DFT results

WC run on YGaO3 [Pm-3m], using the LaGaO3 cell parameters finished: computed Eg (direct) = 3.291 eV
rVV10 run on ScTaS4 [P2/m] (remark: doubtful: the gap is so narrow that the bands may be crossed or inverted) finished: computed Eg (direct) = 0.164 eV
GW (G0W0 from r2SCAN) run on 4H-zinc monoselenide, input structure: variant 2 in space group P63mc finished: computed Eg (direct) = 2.604 eV [lab value: ZnSe (F-43m): band gap = 2.7 eV (bulk)]
DFT-HSE06 run on BaNiO2 [Cmcm], +0.8% biaxial strain in the (100) plane finished: computed Eg (direct) = 2.950 eV, directional harmonic mean hole mass ⟨1/mh*⟩⁻¹ = 1.688 m₀, elastic strain energy = 0.944 meV/atom, direction-averaged in-plane stress σip (positive for tension) = 1.448 GPa
TASK run on NaSnSb [P6_3mc] finished: computed Eg (direct) = 1.169 eV
DFT-HSE06 run on TeO3 (tellurium(VI) oxide) [R-3c] finished: computed Eg (direct) = 3.015 eV, directional harmonic mean hole mass ⟨1/mh*⟩⁻¹ = 4.203 m₀
DFT-HSE06 run on Sn2BiScSe2S3 [Cm], (001) plane strained biaxially by +3.6% finished: computed Eg (direct) = 1.204 eV
vdW-DF3-opt1 run on SrPdBr6 [R-3], +2% strain applied along the [1-100] axis finished: computed Eg (direct) = 0.876 eV
HSE12s run on Cs2InBiI6 [R3], using the Rb2InBiI6 cell parameters finished: computed Eg (direct) = 1.044 eV
GW (G0W0 from PBE) run on C14H14N4O4 [P-1], at 0.5 GPa finished: computed Eg (direct) = 4.198 eV
LAK run on MgSn4Se5 [I4/m] finished: computed Eg (direct) = 1.231 eV
HSE06+D3 run on C4Cl3CoO4Si [R3], at p = 4.5 GPa finished: computed Eg (direct) = 5.265 eV
CAM-B3LYP run on TiGeO4 [I-4] finished: computed Eg (direct) = 9.559 eV, median energy of optical transitions = 13.74 eV
DFT-HSE06 run on Cd2Zn3Se5 [I-4m2], (001) plane strained biaxially by +1.2% finished: computed Eg (direct) = 1.848 eV, directional harmonic mean hole mass ⟨1/mh*⟩⁻¹ = 0.289 m₀, elastic strain energy = 1.413 meV/atom, direction-averaged in-plane stress σip (positive for tension) = 0.737 GPa
PBE0 run on LaY2Al3O9 [Cm] finished: computed Eg (direct) = 4.529 eV
DFT-PBEsol run on Ir4Bi4TeS3 [R3] finished: computed Eg (direct) = 0.835 eV
mBJ run on AuCl3 (auric chloride) [P2_1/c] finished: computed Eg (direct) = 1.951 eV
DFT-HSE06 run on Ag4C4N4Te3S [Pm], ε_biax = +4.5% in the (001) plane, all other strains zero finished: computed Eg (direct) = 2.658 eV, median energy of optical transitions = 6.392 eV
DFT-HSE06 run on SnPt3S8 [C2/m] finished: computed Eg (direct) = 2.080 eV
DFT-HSE06 run on In4PAsSb2 [Aem2], at 0.5 GPa finished: computed Eg (direct) = 0.387 eV
WC run on ScAg3As2O8 [C2/m] finished: computed Eg (direct) = 1.160 eV
SCAN0 run on GaAlAs2 [P3m1], using the InAlAs2 cell parameters finished: computed Eg (direct) = 1.621 eV
DFT-r2SCAN run on HfSnW2O10 [Cm], using the HfVW2O10 cell parameters finished: computed Eg (direct) = 0.777 eV
HSE06+D3(BJ) run on Ti2Cl3Br3 [Amm2], +1.5% biaxial strain in the (010) plane finished: computed Eg (direct) = 1.619 eV
PBEsol0 run on CuOI [Pna2_1] finished: computed Eg (direct) = 1.082 eV
DD-RSH-CAM run on USb2O6 [P-3m1] finished: computed Eg (direct) = 2.823 eV
evGW0@r2SCAN run on AgCN (silver(I) cyanide) [R3m], ε_biax = +1% in the (11-20) plane, all other strains zero finished: computed Eg (direct) = 6.688 eV
HSE06+D3 run on C14H14Br2N2OZn [P-1] finished: computed Eg (direct) = 2.910 eV
HSE06+D3(BJ) run on C10H22MgN4O16P4 [P-1] finished: computed Eg (direct) = 5.727 eV, directional harmonic mean hole mass ⟨1/mh*⟩⁻¹ = 6.514 m₀
DD-r2SCANH run on CSe2 [Cmce] finished: computed Eg (direct) = 4.365 eV
HISS run on Y4SeTe5 [C2/m], using the Y4STe5 cell parameters (remark: doubtful) finished: computed Eg (direct) = 0.554 eV
DFT-HSE06 run on Li6UO6 (hexalithium uranate) [R-3m], (0001) plane strained biaxially by +2% finished: computed Eg (direct) = 4.051 eV